Crystal, Space group, System, Functional, Remark, Surface formation energy [J/m^2]
Pd8 Pt1, I4/mmm, "(001) facet, 3.9 Å thick", HSE06, doubtful: it includes the strain energy of another functional's geometry, 1.55
Ca3 Co4 Ga2, C2/m, "(110) facet, 7.6 Å thick", HSE06, doubtful: it includes the strain energy of another functional's geometry, 0.98
Mg1 Se2 Te1 Zn2, Cm, "(010) facet, 8.3 Å thick", HSE06, -, 0.35
Co1 Ni2 Zn1, R-3m, "(11-20) facet, 5.0 Å thick", MACE-MPA-0 (machine-learned potential), -, 1.98
Ti4AlSb, C2/m, "(110) surface, 3.4 Å film", r2SCAN, -, 1.98
Ga3 Ge2 Pt1 Sr3, P-62m, "(10-10) facet, 6.2 Å thick", HSE06, doubtful: it includes the strain energy of another functional's geometry, 0.87
Hf3 Pd5, P4/mmm, "(110) facet, 4.8 Å thick", r2SCAN+D3(BJ)-ATM, doubtful: it includes the strain energy of another functional's geometry, 1.84
In2 Mg5 Sn2, C2/m, "(001) facet, 6.2 Å thick", HSE06, doubtful: it includes the strain energy of another functional's geometry, 0.58
Au2Ag7, P-62m, "(10-10) surface, 20.6 Å film", r2SCAN, -, 0.93
Mg1 O4 Zn3, I4/mmm, "(100) facet, 6.4 Å thick", PBEsol+D3(BJ), doubtful: it includes the strain energy of another functional's geometry, 1.53
As1 Ru1 Se1, P21/c, "(100) facet, 11.2 Å thick", HISS, doubtful: it includes the strain energy of another functional's geometry, 1.26
Ti2Pt3Cu3, R32, "(10-10) surface, 6.1 Å film", r2SCAN, -, 1.97